Simulation summary

compound  system  theory  remark  binding energy before reaction (negative if bound) [eV]  E_rxn (separated products vs. separated reactants) [eV]  reaction energy from separated reactants to separated products, best site found [eV]  energy of reaction from isolated reactants to adsorbed products, before any product desorbs [eV]  desorption energy of the volatile product [eV]
non-crystalline SiO2 with 4.1 surface OH per nm²  reaction O-SiCl3* + H2O → O-SiCl2(OH)* + HCl (co-reactant's ligand exchange; following O-H* + SiCl4 → O-SiCl3* + HCl; the grafted Si is bonded to one O of the surface), in-plane supercell area 1.45 nm²  HSE06-D3(BJ)//r2SCAN+rVV10  not checked against measurements; one patch of a glass that a learned potential made  -0.52  0.02  -0.20  -0.35  0.38